{"compound": "RuTiLa2O6", "space_group": "#123", "system": "at 6 GPa", "method": "DFT (PBEsol)", "electronic DOS in a window of about ±0.2 eV centered on the Fermi energy [states/eV per atom]": 0.287}
{"compound": "bcc Au", "method": "revPBE+SOC", "remark": "doubtful", "electronic DOS in a window of about ±0.2 eV centered on the Fermi energy [states/eV per atom]": 0.288}
{"compound": "tetragonal RuNb", "system": "at 10 GPa", "method": "DFT (PBE)", "remark": "doubtful: the average over energy may be far from the value at the Fermi level itself, and can even change the other way", "electronic DOS in a window of about ±0.2 eV centered on the Fermi energy [states/eV per atom]": 1.116}
{"compound": "AuPt", "space_group": "#123", "system": "+1% biaxial strain in the (110) plane, other dimensions held", "method": "r2SCAN+rVV10", "electronic DOS in a window of about ±0.2 eV centered on the Fermi energy [states/eV per atom]": 0.731, "average band velocity magnitude at E_F [10⁵ m/s]": 5.301, "strain energy [meV atom⁻¹]": 4.356, "mean in-plane stress σ_∥ (positive = tensile) [GPa]": 4.196}
{"compound": "SiSn", "space_group": "#166", "method": "optB88-vdW", "electronic DOS in a window of about ±0.2 eV centered on the Fermi energy [states/eV per atom]": 0.171, "average band velocity magnitude at E_F [10⁵ m/s]": 4.370, "Hill-averaged shear modulus G_H [GPa]": 24.75, "VRH Young's modulus [GPa]": 63.04, "elastic stiffness constant C11 [GPa]": 73.26, "elastic stiffness constant C12 [GPa]": 32.06}
{"compound": "Hg2La", "space_group": "#191", "system": "-1% biaxial strain in the (0001) plane", "method": "DFT (PBE)", "electronic DOS in a window of about ±0.2 eV centered on the Fermi energy [states/eV per atom]": 0.801, "average band velocity magnitude at E_F [10⁵ m/s]": 4.816, "strain energy [meV atom⁻¹]": 2.030, "mean in-plane stress σ_∥ (positive = tensile) [GPa]": -1.158}
{"compound": "Zr2Hf3C5", "space_group": "#166", "system": "+2% uniaxial strain along [0001], other dimensions held", "method": "DFT (PBEsol)", "electronic DOS in a window of about ±0.2 eV centered on the Fermi energy [states/eV per atom]": 0.150, "strain energy [meV atom⁻¹]": 7.013, "tension-positive uniaxial stress [GPa]": 9.116}
{"compound": "Pd", "space_group": "#229", "method": "DFT (PBEsol)", "electronic DOS in a window of about ±0.2 eV centered on the Fermi energy [states/eV per atom]": 1.255, "average band velocity magnitude at E_F [10⁵ m/s]": 4.883, "ΔE vs. FCC [meV atom⁻¹]": 56.15}
{"compound": "SnWSe4", "space_group": "#187", "system": "+2.4% biaxial strain in the (0001) plane", "method": "LAK", "electronic DOS in a window of about ±0.2 eV centered on the Fermi energy [states/eV per atom]": 0.111}
{"compound": "PdAu6AgIn2", "space_group": "P3m1", "method": "vdW-DF2", "remark": "doubtful", "electronic DOS in a window of about ±0.2 eV centered on the Fermi energy [states/eV per atom]": 0.335}
{"compound": "GaAlNP", "space_group": "Pmm2", "method": "DFT (PBE)", "remark": "doubtful", "electronic DOS in a window of about ±0.2 eV centered on the Fermi energy [states/eV per atom]": 0.036}
{"compound": "PbCdTe2", "space_group": "#123", "system": "at 4 GPa", "method": "DFT (PBE)", "electronic DOS in a window of about ±0.2 eV centered on the Fermi energy [states/eV per atom]": 0.221, "average band velocity magnitude at E_F [10⁵ m/s]": 5.304}
{"compound": "NbZr2O6", "space_group": "P-3m1", "method": "r2SCAN meta-GGA", "electronic DOS in a window of about ±0.2 eV centered on the Fermi energy [states/eV per atom]": 0.740}
{"compound": "CuTa", "space_group": "#194", "method": "DFT (PBEsol)", "remark": "doubtful", "electronic DOS in a window of about ±0.2 eV centered on the Fermi energy [states/eV per atom]": 0.450, "average band velocity magnitude at E_F [10⁵ m/s]": 3.448}
{"compound": "AgMo", "space_group": "#65", "system": "-1.5% uniaxial strain along [100]", "method": "AM05", "electronic DOS in a window of about ±0.2 eV centered on the Fermi energy [states/eV per atom]": 0.671, "average band velocity magnitude at E_F [10⁵ m/s]": 5.628, "strain energy [meV atom⁻¹]": 0.410, "tension-positive uniaxial stress [GPa]": -0.735}
{"compound": "RuCePO", "space_group": "#129", "system": "at 10 GPa", "method": "DFT (PBEsol)", "remark": "doubtful: the average over energy may be far from the value at the Fermi level itself, and can even change the other way", "electronic DOS in a window of about ±0.2 eV centered on the Fermi energy [states/eV per atom]": 1.045, "spin polarization ratio near the Fermi energy [%]": 24.60}
{"compound": "ω-Ti", "method": "DFT-LDA", "electronic DOS in a window of about ±0.2 eV centered on the Fermi energy [states/eV per atom]": 0.970, "average band velocity magnitude at E_F [10⁵ m/s]": 2.466}
{"compound": "NbZr4N5", "space_group": "#166", "method": "SCAN", "electronic DOS in a window of about ±0.2 eV centered on the Fermi energy [states/eV per atom]": 0.324}
{"compound": "PbSi3C2Ge2", "space_group": "#156", "method": "r2SCAN meta-GGA", "electronic DOS in a window of about ±0.2 eV centered on the Fermi energy [states/eV per atom]": 0.167}
{"compound": "Ba2BiNbO6", "space_group": "P4/mmm", "method": "DFT (PBE)", "electronic DOS in a window of about ±0.2 eV centered on the Fermi energy [states/eV per atom]": 0.122}
{"compound": "MnTe", "space_group": "#194", "system": "at 4 GPa", "method": "r2SCAN meta-GGA", "remark": "doubtful", "electronic DOS in a window of about ±0.2 eV centered on the Fermi energy [states/eV per atom]": 0.174}
{"compound": "Ga2TeS", "space_group": "#123", "method": "DFT (PBE)", "remark": "doubtful", "electronic DOS in a window of about ±0.2 eV centered on the Fermi energy [states/eV per atom]": 0.394, "average band velocity magnitude at E_F [10⁵ m/s]": 6.937}
{"compound": "Zr2S2SeTe", "space_group": "#156", "method": "optB88-vdW", "electronic DOS in a window of about ±0.2 eV centered on the Fermi energy [states/eV per atom]": 0.219}
{"compound": "CuCoSi2", "space_group": "#26", "method": "DFT (PBEsol)", "electronic DOS in a window of about ±0.2 eV centered on the Fermi energy [states/eV per atom]": 0.303}
{"compound": "Sr2SbNbO6", "space_group": "#25", "method": "DFT (PBE)", "electronic DOS in a window of about ±0.2 eV centered on the Fermi energy [states/eV per atom]": 0.156}
{"compound": "PdNa2H2", "space_group": "#139", "method": "DFT (PBEsol)", "electronic DOS in a window of about ±0.2 eV centered on the Fermi energy [states/eV per atom]": 0.083, "Drude ħω_p (rms average over x, y and z) [eV]": 2.503, "ħω_p,ab [eV]": 3.018, "Drude plasma energy ħω_p along the c axis [eV]": 0.761, "orientationally averaged ρλ figure of merit [10⁻¹⁶ Ω m²]": 51.39, "basal-plane ρλ [10⁻¹⁶ Ω m²]": 35.36}
{"compound": "calcite-type VBO3", "space_group": "#167", "system": "no spin", "method": "WC", "electronic DOS in a window of about ±0.2 eV centered on the Fermi energy [states/eV per atom]": 1.397}
{"compound": "VSnSe4", "system": "sheet", "method": "DFT (PBEsol)", "electronic DOS in a window of about ±0.2 eV centered on the Fermi energy [states/eV per atom]": 0.465, "spin polarization ratio near the Fermi energy [%]": 45.95, "largest local magnetic moment (spin contribution) [μB]": 0.822}
{"compound": "Mo2RuSi6", "space_group": "#164", "system": "at 6 GPa", "method": "rSCAN", "electronic DOS in a window of about ±0.2 eV centered on the Fermi energy [states/eV per atom]": 0.496}
{"compound": "rock-salt YSb", "space_group": "Fm-3m", "system": "on the lattice of YBi", "method": "PBE+SOC", "electronic DOS in a window of about ±0.2 eV centered on the Fermi energy [states/eV per atom]": 0.142}
{"compound": "LaCo2Ge2", "space_group": "I4/mmm", "method": "DFT (PBE)", "electronic DOS in a window of about ±0.2 eV centered on the Fermi energy [states/eV per atom]": 0.894}
{"compound": "Cd3Au2Ni3", "space_group": "#47", "system": "+0.8% biaxial strain in the (001) plane", "method": "r2SCAN meta-GGA", "remark": "doubtful", "electronic DOS in a window of about ±0.2 eV centered on the Fermi energy [states/eV per atom]": 0.368}